Simulation summary

monoclinic Ca2NbN3 (C2/c) / r²SCAN+D3(BJ)-ATM / average volume per atom 15.2 Å^3/atom